DFT results

When (22-43)/(22-43) symmetric tilt interface with common [1-100] axis between two grains of hcp Re is calculated with r2SCAN (remark: not checked against measurements; may depend on the cell's size), the separation work is 5.90 J/m2.
We ran RPBE on the Σ83 (735)[11-2] symmetric tilt grain boundary in bcc W (remark: not checked against measurements) and found that its separation work is 4.34 J/m2.
When the Si-terminated fluorite CoSi2(111) / 11.4 C atoms per nm² / Si-terminated fluorite CoSi2(111) junction (listed from the bottom up, close-packed rows parallel, the two leads aligned) is calculated with r2SCAN (remark: this method missed its lab check; an idealized interface; a lower structure may exist), the minimum work of separation is 1.81 J/m2.
We ran RPBE on the Σ9 (114)[1-10] symmetric tilt grain boundary in rock-salt ZrN (remark: not checked against measurements) and found that its separation work is 1.38 J/m2.
We ran PBEsol on the (323) twin interface in C11b-type MoSi₂ (remark: not checked against measurements) and found that its separation work is 3.71 J/m2.
When MnP-structured NiSi(010) on both sides of 15.8 O atoms per square nanometre (lower layer first, close-packed rows parallel) is calculated with RPBE (remark: the same calculation in r2SCAN missed its lab check; an idealized interface; the parted faces rebuild; a lower structure may exist), the minimum work of separation is 0.55 J/m2.
We ran r2SCAN on the Σ5 (110)/(7-10)[001] asymmetric tilt grain boundary in bcc Mo (remark: not checked against measurements) and found that its separation work is 4.26 J/m2.
We ran r2SCAN on hcp Ru(0001) on both sides of 3.5 Cl atoms per nm² (lower layer first, close-packed rows parallel) (remark: this method missed its lab check; an idealized interface; the parted faces rebuild; it has moments that may be an artifact; a lower structure may exist) and found that its minimum work of separation is 3.23 J/m2.
When the Σ5 (001) twist grain boundary in rock-salt HfN is calculated with r2SCAN (remark: not checked against measurements; the cut leaves faces that lie above the crystal's plain ones), the separation work is 1.62 J/m2.
We ran r2SCAN on the [1-10] symmetric tilt Σ33(225) GB in body-centred cubic Ta (remark: not checked against measurements; may depend on the cell's size) and found that its separation work is 4.86 J/m2.
When the Σ21 (111) twist grain boundary in fcc Al is calculated with RPBE (remark: not checked against measurements), the separation work is 1.25 J/m2.
When the (31-43) twin boundary of WC-structured TaN is calculated with RPBE (remark: not checked against measurements; a lower structure may exist), the separation work is 2.76 J/m2.